DFT results

r2SCAN+rVV10 predicts that pseudomorphic Cu on Co(0001) (2 monolayers) has a work function of 5.00 eV, a shortest distance between the first layer and substrate Co atoms of 2.53 Å, a QTAIM (Bader) charge per atom of the first layer of -0.01 e, an abs(μ_spin) per atom (Hirshfeld, top layer) of 0.01 μB and a surface d-band center vs. E_F, top layer of -2.66 eV.
transition-state theory on r2SCAN+rVV10 predicts that the reaction O-H* + Ru(EtCp)2 → O-Ru(EtCp)* + EtCpH (Ru(EtCp)2 = bis(ethylcyclopentadienyl)ruthenium) on amorphous MoO3 slab with a surface OH density of 4.1 per nm², modeling the native oxide on molybdenum (1.46 nm² cell, gas at 10 Pa) (remark: not checked against measurements; one patch of a glass that a learned potential made) has an activation energy from the local Arrhenius slope for gaseous product desorption at 250 °C of 1.03 eV, a log10 of the pre-exponential factor for product desorption in s⁻¹ at 250 °C of 18.7 and a 250 °C desorption rate constant of the gaseous product, as log10(k/s⁻¹) of 8.8.
r²SCAN predicts that an O atom (bonded to 3 Ga; 2.83 Å from the defect) at interstitial H (charge -1; as a hydroxyl; nearest metals Ga at 2.3 Å, Zn at 2.4 Å, Ga at 2.5 Å, Ga at 2.6 Å and Ga at 2.7 Å) in gallium zinc oxide (amorphous, 5 Ga per 1 Zn) (remark: such values missed their lab check; a learned potential made the glass; metals trap two of the electrons, and in HSE06 such forms are almost never as stable as charge +1; includes a lasting rearrangement of the glass) has a C_Q (e²qQ/h) of ¹⁷O of 5.03 MHz and an EFG tensor asymmetry of 0.83.
ωB97M-V//ωB97X-D3(BJ) predicts that the gas-phase ion-pair formation e⁻ + PH2(NMe2) → PH(NMe2)⁺ + H⁻ + e⁻ (remark: not checked against measurements) has a thermodynamic threshold energy at 0 K of 9.01 eV.